Calculated properties

Formula, Space group, Functional, Result
hexagonal Sc2In, #194, r²SCAN, resistivity times mean free path along worst axis 26.6 ×10⁻¹⁶ Ω m²; spin polarisation of current 46 %
orthorhombic La3YAg2, #26, r²SCAN, resistivity times mean free path along worst axis 36.5 ×10⁻¹⁶ Ω m²
Ag3Al4, I4mm, r²SCAN, resistivity times mean free path along worst axis 14.5 ×10⁻¹⁶ Ω m²
Pd5Pt4Si4, I4/m, r²SCAN, resistivity times mean free path along worst axis 28.1 ×10⁻¹⁶ Ω m²
tetragonal Sc4Mg3Cu, #123, r²SCAN, resistivity times mean free path along worst axis 28.3 ×10⁻¹⁶ Ω m²
Ni4AlSi, C2/m, r²SCAN, resistivity times mean free path along worst axis 8.87 ×10⁻¹⁶ Ω m²
monoclinic Y6P5Br, #12, r²SCAN, resistivity times mean free path along worst axis 26.5 ×10⁻¹⁶ Ω m²
FeRh2Ir8, C2/m, r²SCAN, resistivity times mean free path along worst axis 14.2 ×10⁻¹⁶ Ω m²